First-principles data

At the rev-vdW-DF2 level, solid C20H28N8Si (SMILES Cc1cc(C)n([Si](n2nc(C)cc2C)(n2nc(C)cc2C)n2nc(C)cc2C)n1) (P-1 phase, molecular solid, 4 formula units in each primitive cell) shows a mean distance between bonded silicon and nitrogen atoms of 1.744 Å, a minimum intermolecular N–H distance of 2.48 Å, a minimum intermolecular C–H distance of 2.69 Å and a minimum intermolecular H–H distance of 2.16 Å.